Simulation summary

optB88-vdW gives orthorhombic ordered W0.6Mo0.4 in Fmmm a density of states within about 0.2 eV of the Fermi energy of 0.554 states/eV per atom.
optB86b-vdW predicts that the (100) face of monoclinic CoPtGeSi in P2_1 (9.6 Å film) has a density of states within about 0.2 eV of the Fermi energy of 0.554 states/eV per atom.
DFT-PBE predicts that the (100) face of FeB-type titanium monosilicide (6.5 Å film) (remark: doubtful) has a density of states within about 0.2 eV of the Fermi energy of 0.581 states/eV per atom.
DFT-PBE predicts that the (111) surface of alpha-Sn in Fd-3m (18.8 Å film, hydrogen-capped) (remark: doubtful) has a density of states within about 0.2 eV of the Fermi energy of 0.024 states/eV per atom.
r2SCAN+rVV10 predicts that the (10-10) face of 1T-nickel ditelluride in P-3m1 (16.6 Å film) has a density of states within about 0.2 eV of the Fermi energy of 0.506 states/eV per atom.
rSCAN gives the (010) face of orthorhombic Si3CSn2 in Imm2 (11.8 Å film) (remark: doubtful) a density of states within about 0.2 eV of the Fermi energy of 0.201 states/eV per atom.
DFT-PBEsol gives the (110) face of CsCl-type LiAg in Pm-3m (8.9 Å film) a density of states within about 0.2 eV of the Fermi energy of 0.313 states/eV per atom.
DFT-PBEsol predicts that Ru3Ir in Imm2 has a density of states within about 0.2 eV of the Fermi energy of 0.786 states/eV per atom and an average electron speed at the Fermi level of 6.071 10⁵ m/s.
DFT-PBEsol predicts that the (001) surface of Ni3Sn2Sb2 in C2/m (5.1 Å film) has a density of states within about 0.2 eV of the Fermi energy of 0.570 states/eV per atom.
r2SCAN+SOC predicts that the (100) surface of SnGe in Fmmm (5.5 Å film) (remark: doubtful) has a density of states within about 0.2 eV of the Fermi energy of 0.429 states/eV per atom.
DFT-PBEsol predicts that trigonal PtSTe in P3m1 has a density of states within about 0.2 eV of the Fermi energy of 0.270 states/eV per atom and an average electron speed at the Fermi level of 4.949 10⁵ m/s.
DFT (r2SCAN) gives a sheet of NbMoS4 in Cm (3 layers) a density of states within about 0.2 eV of the Fermi energy of 0.445 states/eV per atom.
DFT (r2SCAN) predicts that the (110) surface of NiSi2 in Fm-3m (11.4 Å film) has a density of states within about 0.2 eV of the Fermi energy of 0.225 states/eV per atom.
DFT-PBE predicts that the (010) face of MnP-type palladium monosilicide in Pnma (8.7 Å film) has a density of states within about 0.2 eV of the Fermi energy of 0.417 states/eV per atom.
DFT (r2SCAN) predicts that rock-salt LaTe in Fm-3m has a density of states within about 0.2 eV of the Fermi energy of 0.675 states/eV per atom and an average electron speed at the Fermi level of 6.707 10⁵ m/s.
PW91 gives tetragonal TaVC2 in P4/mmm a density of states within about 0.2 eV of the Fermi energy of 0.497 states/eV per atom and an average electron speed at the Fermi level of 5.232 10⁵ m/s.